Simulation summary

[HSE] monoclinic HfO2 (space group P21/c, no. 14), strontium–lithium defect pair (Sr_Hf–Li_i), spin magnetic moments of 0 and 1 μB in charge states +1 and 0, respectively (remark: one charge is never the lowest (negative U); one vibration describes it poorly; such values missed their lab check): effective vibrational quantum ħΩ at charge +1 along the generalized coordinate Q between charge states +1 and 0 = 62 meV, HR factor, q = 0, starting at the q = +1 geometry = 100, effective vibrational quantum ħΩ at charge 0 along the generalized coordinate Q between charge states +1 and 0 = 41 meV
[rev-vdW-DF2//r2SCAN+rVV10] α-cristobalite SiO2(101) with 4.9 single silanols per nm², reaction O-BEt2* + O3 → O-BEt(OOOEt)* (oxidant's insertion; following O-H* + BEt3 → O-BEt2* + C2H6; the grafted B is bonded to one O of the surface), 1.63 nm² cell (remark: not checked against measurements; a state may be no true minimum; an electron probably moves on adsorption; the surface has already gained unpaired spins): reactant adsorption energy (negative if bound) = -0.80 eV